{"compound": "AuPtSn2", "space_group": "P-3m1, no. 164", "system": "Al substitutional on Sn, 1 of 18 replaced", "method": "r²SCAN", "average DOS within approximately ±0.4 eV of the Fermi level [states/eV per atom]": 0.388}